compound, space group, theory, remark, energy of mixing from Zr2Se3Te and Sn2Se3Te in the Cc structure [meV/atom]
ZrSnSe3Te, Cc, r2SCAN+D3(BJ), doubtful: it includes the strain energy of another functional's geometry, 29.01